First-principles data

## underdense amorphous InGaZnO4 of density 5.53 g/cm³, Ga atom (neighbours O at 1.83, 1.84 and 1.86 Å; H at 1.65 Å; nearest metal In at 3.06 Å; 1.65 Å from the defect) at an O vacancy holding two H (charge +1; as two H on metals; the missing O was bonded to 2 In, 1 Ga and 1 Zn; nearest metals Ga at 1.7 Å, Zn at 2.0 Å, In at 2.6 Å, In at 2.9 Å and Ga at 3.1 Å)
LAK on r2SCAN geometries results
remark: a learned potential made the glass; the structure isn't a minimum in HSE06; this form is never the stable one in HSE06
net s spin on the atom (in its PAW sphere): 0.003 electrons
net p spin on the atom (in its PAW sphere): 0.004 electrons
net d spin on the atom (in its PAW sphere): 0.001 electrons